| Compound | System | Method | Remark | Result |
|---|---|---|---|---|
| In-Zn-O in the amorphous phase (In:Zn at. ratio 2:1) | In atom (bonded to 6 O at 2.07 to 2.27 Å), quenched sample no. 5, free of defects | r2SCAN | such values missed their lab check, which had only other elements; a learned potential made the glass | quadrupole coupling C_Q of ¹¹⁵In -227 MHz; field-gradient asymmetry η 0.62 |
| amorphous multicomponent oxide with In, Ga and Zn cations in a mole ratio of 3:1:1 | In atom (bonded to 5 O; 3.35 Å from the defect) at an O vacancy (charge 0; the missing O was bonded to 2 In and 1 Ga; nearest metals In at 1.4 Å, Ga at 1.8 Å, In at 2.9 Å, In at 3.3 Å and Zn at 3.5 Å) | r2SCAN | such values missed their lab check, which had only other elements; a learned potential made the glass; includes a lasting rearrangement of the glass | quadrupole coupling C_Q of ¹¹⁵In 135 MHz; field-gradient asymmetry η 0.81 |
| amorphous multicomponent oxide with In, Ga and Zn cations in a mole ratio of 4:1:1 | In atom (with a share of the trapped electrons; neighbours O at 2.05, 2.12 and 2.18 Å; nearest metal In at 2.81 Å; 3.8 Å from the defect) at interstitial H (charge -1; as a hydroxyl; nearest metals In at 2.6 Å, In at 2.6 Å, In at 2.7 Å, Ga at 3.1 Å and In at 3.1 Å) | LAK on r²SCAN geometries | such values missed their lab check, which had only other elements; a learned potential made the glass; metals trap two of the electrons, and in HSE06 such forms are almost never as stable as charge +1; includes a lasting rearrangement of the glass | quadrupole coupling C_Q of ¹¹⁵In -291 MHz; field-gradient asymmetry η 0.63 |
| amorphous In-Ga oxide (In:Ga = 1:1) | In atom (bonded to 6 O; 2.82 Å from the defect) at interstitial H (charge +1; as a hydroxyl; nearest metals In at 2.5 Å, Ga at 2.7 Å, In at 2.7 Å, In at 2.8 Å and Ga at 2.9 Å) | LAK on r²SCAN geometries | such values missed their lab check, which had only other elements; a learned potential made the glass | quadrupole coupling C_Q of ¹¹⁵In 136 MHz |
| amorphous In-Ga-Zn oxide (In:Ga:Zn = 2:3:1) | In atom (bonded to 6 O; 3.65 Å from the defect) at an O vacancy (charge 0; the missing O was bonded to 3 In; nearest metals In at 1.8 Å, In at 2.0 Å, In at 2.5 Å, Zn at 3.4 Å and Ga at 3.5 Å) | HSE06 on r²SCAN geometries | such values missed their lab check, which had only other elements; a learned potential made the glass | quadrupole coupling C_Q of ¹¹⁵In 128 MHz |
| amorphous multicomponent oxide with In, Ga and Zn cations in a mole ratio of 3:2:1 | In atom (bonded to 6 O at 2.07 to 2.33 Å), quenched sample no. 6, free of defects | HSE06 on r²SCAN geometries | such values missed their lab check, which had only other elements; a learned potential made the glass | quadrupole coupling C_Q of ¹¹⁵In 187 MHz |
| In-Ga-O in the amorphous phase (In:Ga at. ratio 2:1) | In atom (bonded to 6 O at 2.10 to 2.46 Å), quenched sample no. 6, free of defects | r2SCAN | such values missed their lab check, which had only other elements; a learned potential made the glass | quadrupole coupling C_Q of ¹¹⁵In 245 MHz; field-gradient asymmetry η 0.74 |
| amorphous multicomponent oxide with In, Ga and Zn cations in a mole ratio of 2:1:1 | In atom (bonded to 4 O and 1 H; to 6 O without the defect; 1.97 Å from the defect) at an O vacancy holding two H (charge 0; as two H on metals; the missing O was bonded to 1 In, 2 Ga and 1 Zn; nearest metals Ga at 1.7 Å, Zn at 1.8 Å, In at 2.2 Å, Ga at 3.1 Å and In at 3.7 Å) | r2SCAN | such values missed their lab check, which had only other elements; a learned potential made the glass | quadrupole coupling C_Q of ¹¹⁵In 208 MHz; field-gradient asymmetry η 0.51 |
| amorphous In-Ga oxide (In:Ga = 3:1) | In atom (bonded to 5 O; 3.80 Å from the defect) at interstitial H (charge +1; as a hydroxyl; nearest metals In at 2.5 Å, In at 2.7 Å, In at 2.9 Å, In at 3.0 Å and In at 3.1 Å) | HSE06 on r²SCAN geometries | such values missed their lab check, which had only other elements; a learned potential made the glass | quadrupole coupling C_Q of ¹¹⁵In -261 MHz |
| a-InGaZnO4 (cooling rate 270 K/ps) | In atom (bonded to 5 O; 3.35 Å from the defect) (the higher in coupling of 2 such) at an O vacancy with one H 4.6 Å away (charge +1; as H on metal; the missing O was bonded to 1 In and 3 Zn; the metals nearest to the vacant site are Zn at 1.9 Å, Zn at 2.3 Å, In at 2.6 Å, Zn at 2.9 Å and Ga at 3.2 Å) | LAK on r²SCAN geometries | such values missed their lab check, which had only other elements; a learned potential made the glass; includes a lasting rearrangement of the glass | quadrupole coupling C_Q of ¹¹⁵In 291 MHz |
| In-Zn-O in the amorphous phase (In:Zn at. ratio 1:3) | In atom (bonded to 5 O; 2.83 Å from the defect) at interstitial H (charge +1; as a hydroxyl; nearest metals Zn at 2.3 Å, In at 2.5 Å, In at 2.5 Å, In at 2.7 Å and In at 2.8 Å) | LAK on r²SCAN geometries | such values missed their lab check, which had only other elements; a learned potential made the glass | quadrupole coupling C_Q of ¹¹⁵In 68 MHz |
| amorphous multicomponent oxide with In, Ga and Zn cations in a mole ratio of 5:1:6 | In atom (bonded to 5 O at 2.10 to 2.29 Å), quenched sample no. 6, free of defects | HSE06 on r²SCAN geometries | such values missed their lab check, which had only other elements; a learned potential made the glass | quadrupole coupling C_Q of ¹¹⁵In -239 MHz |
| In-Zn-O in the amorphous phase (In:Zn at. ratio 1:5) | In atom (bonded to 4 O; 3.93 Å from the defect) at an O vacancy (charge 0; the missing O was bonded to 2 In and 2 Zn; nearest metals In at 1.2 Å, Zn at 2.0 Å, In at 2.5 Å, Zn at 2.7 Å and Zn at 3.6 Å) | HSE06 on r²SCAN geometries | such values missed their lab check, which had only other elements; a learned potential made the glass | quadrupole coupling C_Q of ¹¹⁵In -182 MHz |
| In-Zn-O in the amorphous phase (In:Zn at. ratio 1:1) | In atom (bonded to 5 O and 1 H; to 5 O without the defect; 2.07 Å from the defect) at an O vacancy holding two H (charge 0; as two H on metals; the missing O was bonded to 3 In and 1 Zn; nearest metals Zn at 1.9 Å, In at 2.1 Å, In at 2.2 Å, In at 2.8 Å and In at 3.0 Å) | r2SCAN | such values missed their lab check, which had only other elements; a learned potential made the glass | quadrupole coupling C_Q of ¹¹⁵In -122 MHz; field-gradient asymmetry η 0.68 |
| amorphous In2O3 | In atom (bonded to 5 O; 3.91 Å from the defect) at interstitial H (charge -1; as H on metal; nearest metals In at 1.9 Å, In at 2.7 Å, In at 2.9 Å, In at 3.1 Å and In at 3.2 Å) | r2SCAN | such values missed their lab check, which had only other elements; a learned potential made the glass; usually not the lowest form at this charge | quadrupole coupling C_Q of ¹¹⁵In 267 MHz; field-gradient asymmetry η 0.59 |
| In-Zn-O in the amorphous phase (In:Zn at. ratio 5:1) | In atom (bonded to 5 O; 2.69 Å from the defect) at interstitial H (charge -1; as a hydroxyl; nearest metals Zn at 2.3 Å, Zn at 2.6 Å, In at 2.7 Å, In at 2.7 Å and In at 3.0 Å) | r2SCAN | such values missed their lab check, which had only other elements; a learned potential made the glass; it may ionize in a larger cell; metals trap two of the electrons, and in HSE06 such forms are almost never as stable as charge +1; includes a lasting rearrangement of the glass | quadrupole coupling C_Q of ¹¹⁵In 266 MHz; field-gradient asymmetry η 0.58 |
| amorphous multicomponent oxide with In, Ga and Zn cations in a mole ratio of 10:1:1 | In atom (bonded to 6 O; 2.29 Å from the defect) at an O vacancy (charge +2; the missing O was bonded to 4 In; nearest metals In at 2.0 Å, In at 2.2 Å, In at 2.3 Å, In at 2.3 Å and Ga at 3.4 Å) | HSE06 on r²SCAN geometries | such values missed their lab check, which had only other elements; a learned potential made the glass | quadrupole coupling C_Q of ¹¹⁵In -144 MHz |
| amorphous multicomponent oxide with In, Ga and Zn cations in a mole ratio of 4:2:3 | In atom (bonded to 5 O; to 6 O without the defect; 2.45 Å from the defect) at an O vacancy (charge +2; the missing O was bonded to 4 In; nearest metals In at 2.3 Å, In at 2.5 Å, In at 2.6 Å, Zn at 3.2 Å and In at 3.4 Å) | LAK on r²SCAN geometries | such values missed their lab check, which had only other elements; a learned potential made the glass | quadrupole coupling C_Q of ¹¹⁵In 227 MHz |
| In-Ga-O in the amorphous phase (In:Ga at. ratio 1:5) | In atom (bonded to 6 O at 2.10 to 2.43 Å), quenched sample no. 7, free of defects | r2SCAN | such values missed their lab check, which had only other elements; a learned potential made the glass | quadrupole coupling C_Q of ¹¹⁵In 211 MHz; field-gradient asymmetry η 0.63 |
| amorphous multicomponent oxide with In, Ga and Zn cations in a mole ratio of 1:2:1 | In atom (bonded to 5 O; 3.60 Å from the defect) at an O vacancy holding one H (charge -1; as H on metal; the missing O was bonded to 2 Ga and 1 Zn; nearest metals Ga at 1.4 Å, Ga at 2.1 Å, Zn at 2.6 Å, Ga at 2.9 Å and Ga at 3.1 Å) | HSE06 on r²SCAN geometries | such values missed their lab check, which had only other elements; a learned potential made the glass; it may ionize in a larger cell; metals trap two of the electrons, and in HSE06 such forms are almost never as stable as charge +1 | quadrupole coupling C_Q of ¹¹⁵In -100 MHz |
| In-Zn-O in the amorphous phase (In:Zn at. ratio 1:2) | In atom (bonded to 5 O; to 6 O without the defect; 3.26 Å from the defect) at interstitial H (charge +1; as a hydroxyl; nearest metals Zn at 2.3 Å, In at 2.7 Å, Zn at 2.8 Å, In at 2.9 Å and Zn at 3.0 Å) | HSE06 on r²SCAN geometries | such values missed their lab check, which had only other elements; a learned potential made the glass; includes a lasting rearrangement of the glass | quadrupole coupling C_Q of ¹¹⁵In 188 MHz |
| amorphous multicomponent oxide with In, Ga and Zn cations in a mole ratio of 1:4:1 | In atom (bonded to 5 O at 2.12 to 2.18 Å), quenched sample no. 5, free of defects | r2SCAN | such values missed their lab check, which had only other elements; a learned potential made the glass | quadrupole coupling C_Q of ¹¹⁵In -189 MHz; field-gradient asymmetry η 0.80 |
| amorphous multicomponent oxide with In, Ga and Zn cations in a mole ratio of 5:1:3 | In atom (bonded to 6 O; 3.21 Å from the defect) at an O vacancy holding one H (charge -1; as H on metal; the missing O was bonded to 3 In and 1 Zn; nearest metals In at 1.6 Å, In at 2.0 Å, Zn at 2.1 Å, In at 2.7 Å and In at 3.4 Å) | HSE06 on r²SCAN geometries | such values missed their lab check, which had only other elements; a learned potential made the glass; it may ionize in a larger cell; metals trap two of the electrons, and in HSE06 such forms are almost never as stable as charge +1 | quadrupole coupling C_Q of ¹¹⁵In -194 MHz |
| amorphous In-Ga-Zn oxide (In:Ga:Zn = 2:1:2) | In atom (bonded to 5 O; 3.10 Å from the defect) at an O vacancy (charge +2; the missing O was bonded to 1 In, 1 Ga and 1 Zn; nearest metals Zn at 2.7 Å, Zn at 2.7 Å, Ga at 2.8 Å, In at 3.1 Å and Ga at 3.6 Å) | HSE06 on r²SCAN geometries | such values missed their lab check, which had only other elements; a learned potential made the glass; includes a lasting rearrangement of the glass | quadrupole coupling C_Q of ¹¹⁵In 263 MHz |